Computed values

DFT (r2SCAN) predicts that Ca$_2$MgNSn (P4/mmm, No. 123) has an imaginary part of the dielectric constant due to interband transitions at 0.5 eV of 13, an imaginary part of the dielectric constant due to interband transitions at 0.75 eV of 11, an imaginary part of the dielectric constant due to interband transitions at 1 eV of 7.0, an imaginary part of the dielectric constant due to interband transitions at 1.25 eV of 3.8, an imaginary part of the dielectric constant due to interband transitions at 1.5 eV of 1.9 and an imaginary part of the dielectric constant due to interband transitions at 2 eV of 3.1.
DFT (r2SCAN) gives Ag6Al5 (P1) an imaginary part of the dielectric constant due to interband transitions at 0.5 eV of 162, an imaginary part of the dielectric constant due to interband transitions at 0.75 eV of 91, an imaginary part of the dielectric constant due to interband transitions at 1 eV of 61, an imaginary part of the dielectric constant due to interband transitions at 1.25 eV of 42, an imaginary part of the dielectric constant due to interband transitions at 1.5 eV of 30 and an imaginary part of the dielectric constant due to interband transitions at 2 eV of 18.
DFT (r2SCAN) predicts that AsRh$_5$Ti (P4/mmm, No. 123) has an imaginary part of the dielectric constant due to interband transitions at 3 eV of 28 and an imaginary part of the dielectric constant due to interband transitions at 5 eV of 7.6.
DFT (r2SCAN) gives AgRh$_5$Sc$_6$ (Immm, No. 71) an imaginary part of the dielectric constant due to interband transitions at 3 eV of 7.0 and an imaginary part of the dielectric constant due to interband transitions at 5 eV of 12.
DFT (r2SCAN) predicts that InMg$_5$Pd$_6$ (Immm, No. 71) has an imaginary part of the dielectric constant due to interband transitions at 0.5 eV of 66, an imaginary part of the dielectric constant due to interband transitions at 0.75 eV of 20, an imaginary part of the dielectric constant due to interband transitions at 1 eV of 9.2, an imaginary part of the dielectric constant due to interband transitions at 1.25 eV of 5.5, an imaginary part of the dielectric constant due to interband transitions at 1.5 eV of 4.4 and an imaginary part of the dielectric constant due to interband transitions at 2 eV of 6.0.
DFT (r2SCAN) predicts that Y12Ni5Sn (Immm) has an imaginary part of the dielectric constant due to interband transitions at 3 eV of 12 and an imaginary part of the dielectric constant due to interband transitions at 5 eV of 5.5.
DFT (r2SCAN) predicts that YNb2Ge2 (I4/mmm) has an imaginary part of the dielectric constant due to interband transitions at 3 eV of 17 and an imaginary part of the dielectric constant due to interband transitions at 5 eV of 10.
DFT (r2SCAN) gives CaPt4Zn8 (I4/mmm) an imaginary part of the dielectric constant due to interband transitions at 0.5 eV of 106, an imaginary part of the dielectric constant due to interband transitions at 0.75 eV of 49, an imaginary part of the dielectric constant due to interband transitions at 1 eV of 26, an imaginary part of the dielectric constant due to interband transitions at 1.25 eV of 17, an imaginary part of the dielectric constant due to interband transitions at 1.5 eV of 13 and an imaginary part of the dielectric constant due to interband transitions at 2 eV of 7.0.
DFT (r2SCAN) gives FeLiPt$_6$ (Fm$\bar{3}$m, No. 225) an imaginary part of the dielectric constant due to interband transitions at 0.5 eV of 57, an imaginary part of the dielectric constant due to interband transitions at 0.75 eV of 51, an imaginary part of the dielectric constant due to interband transitions at 1 eV of 58, an imaginary part of the dielectric constant due to interband transitions at 1.25 eV of 49, an imaginary part of the dielectric constant due to interband transitions at 1.5 eV of 50 and an imaginary part of the dielectric constant due to interband transitions at 2 eV of 28.
DFT (r2SCAN) gives AgAu$_2$Cd$_4$ (R$\bar{3}$m, No. 166) an imaginary part of the dielectric constant due to interband transitions at 3 eV of 11 and an imaginary part of the dielectric constant due to interband transitions at 5 eV of 2.8.
DFT (r2SCAN) predicts that MnNiCuIn (F-43m) has an imaginary part of the dielectric constant due to interband transitions at 3 eV of 11 and an imaginary part of the dielectric constant due to interband transitions at 5 eV of 7.7.
DFT (r2SCAN) predicts that Ir$_3$W (Pmmn, No. 59) has an imaginary part of the dielectric constant due to interband transitions at 0.5 eV of 48, an imaginary part of the dielectric constant due to interband transitions at 0.75 eV of 37, an imaginary part of the dielectric constant due to interband transitions at 1 eV of 31, an imaginary part of the dielectric constant due to interband transitions at 1.25 eV of 39, an imaginary part of the dielectric constant due to interband transitions at 1.5 eV of 41 and an imaginary part of the dielectric constant due to interband transitions at 2 eV of 38.
DFT (r2SCAN) gives Pt$_3$Y (P6$_3$/mmc, No. 194) an imaginary part of the dielectric constant due to interband transitions at 3 eV of 22 and an imaginary part of the dielectric constant due to interband transitions at 5 eV of 8.7.
DFT (r2SCAN) predicts that SrMg22Ga6 (Fm-3m) has an imaginary part of the dielectric constant due to interband transitions at 0.5 eV of 92, an imaginary part of the dielectric constant due to interband transitions at 0.75 eV of 54, an imaginary part of the dielectric constant due to interband transitions at 1 eV of 55, an imaginary part of the dielectric constant due to interband transitions at 1.25 eV of 45, an imaginary part of the dielectric constant due to interband transitions at 1.5 eV of 35 and an imaginary part of the dielectric constant due to interband transitions at 2 eV of 26.
DFT (r2SCAN) gives Ga$_3$Ni$_4$Zn (P4/mmm, No. 123) an imaginary part of the dielectric constant due to interband transitions at 0.5 eV of 9.5, an imaginary part of the dielectric constant due to interband transitions at 0.75 eV of 3.4, an imaginary part of the dielectric constant due to interband transitions at 1 eV of 3.6, an imaginary part of the dielectric constant due to interband transitions at 1.25 eV of 5.6, an imaginary part of the dielectric constant due to interband transitions at 1.5 eV of 7.3 and an imaginary part of the dielectric constant due to interband transitions at 2 eV of 8.3.
DFT (r2SCAN) predicts that BaAg3Si2 (C2/m) has an imaginary part of the dielectric constant due to interband transitions at 0.5 eV of 36, an imaginary part of the dielectric constant due to interband transitions at 0.75 eV of 25, an imaginary part of the dielectric constant due to interband transitions at 1 eV of 24, an imaginary part of the dielectric constant due to interband transitions at 1.25 eV of 22, an imaginary part of the dielectric constant due to interband transitions at 1.5 eV of 17 and an imaginary part of the dielectric constant due to interband transitions at 2 eV of 11.
r2SCAN+rVV10 predicts that La2MgCoTe (P4/mmm) has an imaginary part of the dielectric constant due to interband transitions at 0.5 eV of 27, an imaginary part of the dielectric constant due to interband transitions at 0.75 eV of 20, an imaginary part of the dielectric constant due to interband transitions at 1 eV of 26, an imaginary part of the dielectric constant due to interband transitions at 1.25 eV of 22, an imaginary part of the dielectric constant due to interband transitions at 1.5 eV of 15 and an imaginary part of the dielectric constant due to interband transitions at 2 eV of 9.2.
DFT (r2SCAN) gives BaNi$_2$SbSn (P4/nmm, No. 129) an imaginary part of the dielectric constant due to interband transitions at 3 eV of 8.6 and an imaginary part of the dielectric constant due to interband transitions at 5 eV of 6.7.
DFT (r2SCAN) gives Ti4MnCo5 (P4/mmm) an imaginary part of the dielectric constant due to interband transitions at 3 eV of 28 and an imaginary part of the dielectric constant due to interband transitions at 5 eV of 8.9.
DFT (r2SCAN) gives GaIr$_2$Sc$_4$Zn (R$\bar{3}$m, No. 166) an imaginary part of the dielectric constant due to interband transitions at 0.5 eV of 48, an imaginary part of the dielectric constant due to interband transitions at 0.75 eV of 35, an imaginary part of the dielectric constant due to interband transitions at 1 eV of 36, an imaginary part of the dielectric constant due to interband transitions at 1.25 eV of 24, an imaginary part of the dielectric constant due to interband transitions at 1.5 eV of 16 and an imaginary part of the dielectric constant due to interband transitions at 2 eV of 8.2.
DFT (r2SCAN) predicts that Zn2Al (I4/mmm) has an imaginary part of the dielectric constant due to interband transitions at 0.5 eV of 67, an imaginary part of the dielectric constant due to interband transitions at 0.75 eV of 18, an imaginary part of the dielectric constant due to interband transitions at 1 eV of 16, an imaginary part of the dielectric constant due to interband transitions at 1.25 eV of 10, an imaginary part of the dielectric constant due to interband transitions at 1.5 eV of 7.8 and an imaginary part of the dielectric constant due to interband transitions at 2 eV of 13.
DFT (r2SCAN) predicts that Al$_4$La$_2$Pt$_3$Sn (P$\bar{4}$m2, No. 115) has an imaginary part of the dielectric constant due to interband transitions at 0.5 eV of 63, an imaginary part of the dielectric constant due to interband transitions at 0.75 eV of 47, an imaginary part of the dielectric constant due to interband transitions at 1 eV of 33, an imaginary part of the dielectric constant due to interband transitions at 1.25 eV of 20, an imaginary part of the dielectric constant due to interband transitions at 1.5 eV of 17 and an imaginary part of the dielectric constant due to interband transitions at 2 eV of 15.
DFT (r2SCAN) predicts that B$_2$Pt$_5$ (C2/c, No. 15) has an imaginary part of the dielectric constant due to interband transitions at 3 eV of 11 and an imaginary part of the dielectric constant due to interband transitions at 5 eV of 10.
DFT (r2SCAN) predicts that Ag3PdF8 (R-3m) has an imaginary part of the dielectric constant due to interband transitions at 3 eV of 1.7 and an imaginary part of the dielectric constant due to interband transitions at 5 eV of 2.6.